[rev-vdW-DF2] CH adsorbed on Ir(111) precovered with 3.9 N per nm², 1.03 nm² cell: minimum adsorbate–surface C–Ir distance = 2.01 angstrom, d(C–H) in the adsorbate = 1.10 angstrom